Computed values

We ran r2SCAN on KNaCdSiS2Se2 [P1] and found that its ρ is 3.534 g/cm³, its ⟨d_NN⟩ is 2.447 Å, its unit-cell edge length a is 5.424 Å, its unit-cell parameter b is 5.553 Å, its unit-cell parameter c is 7.019 Å and its average of the 4 shortest interatomic distances from the K site is 3.249 Å.